Within optB88-vdW//r2SCAN+rVV10, the reaction FC6H4NH2 → C6H5FN* + H* (by N-H scission) on Mo (110), bare (1.12 nm² cell) (remark: not checked against measurements) is found to have an energy of the adsorbed products relative to the separated reactants, with surface annealing of -3.21 eV. Within rev-vdW-DF2//r2SCAN+rVV10, the reaction Ru(chd)(CO)3 → C9H7O3Ru* + H* (by C-H scission; Ru(chd)(CO)3 = tricarbonyl(1,3-cyclohexadiene)ruthenium) at a full inhibitor layer of butanal (bound by butanal → C4H7O* + ½ H2; 3.8 per nm²) on bare Ru(0001) (1.57 nm² cell) (remark: not checked against measurements; a product has no bond to the surface, and might desorb; the inhibitors move aside, over an unknown barrier) is found to have a ΔE, separated reactants → adsorbed products of 0.43 eV. The reaction [C7H17NO2Si]H* + MoCl5 → [C7H17NO2Si]MoCl4* + HCl at a full inhibitor layer of (3-aminopropyl)triethoxysilane (bound by APTES + H* → SiC7H18NO2* + C2H6O; 1.4 per nm²), less one molecule per cell, on OH-terminated amorphous SiO2 (4.1 OH nm⁻²) (1.45 nm² cell) was studied in rev-vdW-DF2//r2SCAN+rVV10 (remark: not checked against measurements; one patch of a glass that a learned potential made; the slab has a lower form), where its ΔE, separated reactants → adsorbed products equals -0.33 eV. The reaction OH* + PhPO3H2 → C6H6O3P* + H2O (PhPO3H2 = phenylphosphonic acid) on OH-terminated amorphous HfO2 (6.7 OH nm⁻²) (1.19 nm² cell) was studied in ωB97M-V//r2SCAN+rVV10 (remark: not checked against measurements; one patch of a glass that a learned potential made; other bonds change too), where its ΔEr for non-interacting reactants going to non-interacting products equals -0.15 eV and its desorption energy of the gaseous by-product equals 2.10 eV.